SiOCH, modeled as methylated amorphous SiO2 with 2.8 Si-CH3 and 1.4 OH per nm², reaction O-H* + RuCp2 → O-Ru(C5H5)* + CpH (RuCp2 = bis(cyclopentadienyl)ruthenium), 1.45 nm² cell; rev-vdW-DF2//r2SCAN+rVV10 (remark: not checked against measurements; one patch of a glass that a learned potential made; the slab may have a lower form); energy of the adsorbed products relative to the separated reactants 0.48 eV; reaction energy from the separated reactants to the separated products 1.98 eV; byproduct desorption energy, E_des 1.50 eV
the reaction Ti(CH3NCH2)* → Ti* + CH3NCH2* on N/Ti-terminated TiN(100); optB88-vdW//rev-vdW-DF2 (remark: this method puts whole depositions too far uphill); reaction energy with each species adsorbed separately 1.57 eV
reaction Mo(CH2CHCH2)Cp(CO)2* → MoCp(CO)2* + CH2CHCH2* on Mo(111); rev-vdW-DF2 (remark: this method puts whole depositions too far uphill); reaction energy with each species adsorbed separately -1.60 eV
otherwise H-covered Si(001)-2×1 with unrebonded SB steps, reaction SiH3* + H* → SiH2* + H2(g) (elimination from an adsorbed fragment; the group's H leaves with the other site's H) at two neighbouring atoms of a step's edge (Si-SiH3 and Si-H), 4.73 nm² cell; RPBE//r2SCAN+rVV10 (remark: not checked against measurements; other bonds change too; the path's product lies well above the lowest); reaction energy with products at infinite separation 1.96 eV; ΔE_r to the adsorbed product state, prior to desorption 1.97 eV; E_des (product) -0.01 eV
N2H4* → NH2NH* + H* on Ru(0001) precovered with 9.8 NH/nm², 1.02 nm² cell; r2SCAN+rVV10//rev-vdW-DF2 (remark: not checked against measurements; the layer rearranges into a higher form than its reference, and a lower one may exist); reaction energy with each species adsorbed separately 0.36 eV
splitting of Hf(NH)Cl4* into HfCl4* + NH* on the mixed hafnium/nitrogen-terminated HfN(100) surface; optB88-vdW//rev-vdW-DF2 (remark: this method puts whole depositions too far uphill; the program warned about an electronic state); reaction energy with each species adsorbed separately 1.00 eV
clean (110) facet of W, reaction C2H5O* → C2H5* + O* at a full inhibitor layer of ethanol (bound by EtOH → C2H5O* + ½ H2; 6.7 per nm²), 1.48 nm² cell; RPBE//r2SCAN+rVV10 (remark: r2SCAN+rVV10 missed its lab check on layers' densities and losses; the products may lie far above their lowest places); energy of reaction to the adsorbed products -0.83 eV
splitting of CH2NH2* into CH2* + NH2* on the mixed aluminum/iridium-terminated IrAl(110) surface; RPBE//rev-vdW-DF2 (remark: not checked against measurements); reaction energy with each species adsorbed separately 0.22 eV